Calculated properties

crystal, theory, minimum atom–atom distance between film and substrate [angstrom], interface dipole potential [eV]
WB₂(0001) [P6₃/mmc] on a ZnGa₂O₄(111) [Fd-3m] substrate, r²SCAN+rVV10, 2.14, 2.51
C2/m NbAs2(001) on P-3m1 MgBe2N2(10-11), r²SCAN+rVV10, 2.44, 1.26